Simulation summary

[HISS] m-HfO2, complex formed by the H interstitial and a F atom occupying an O lattice site, on the O site with 3 Hf neighbours at a mean 2.08 Å, net spin 1 μB at charge -1 and 0 μB at charge -2, in a metastable form at charge -2 (remark: one charge is never the lowest (negative U)): mass-weighted displacement ΔQ between the charge states (-1/-2) = 2.52 amu^½ Å, largest displacement of an atom between the charge states (-1/-2) = 0.16 Å